Computed values

| compound | symmetry | case | theory | result |
|---|---|---|---|---|
| Eu2OTe | R-3m, #166 | uniaxial [11-20] strain of +2.4%, laterally clamped | DFT-PBE | Fermi velocity averaged over the Fermi surface 1.388 10⁵ m/s; largest local magnetic moment (spin contribution) 6.603 Bohr magnetons; E_strain 2.530 meV/atom; σ_uniaxial (tensile > 0) 1.573 GPa |
| Sn2Si3Ge5 | R3m | -1.5% uniaxial strain along [0001] | PET-OMAD-S (machine-learned potential) | cell volume per atom 23.8 A^3/atom |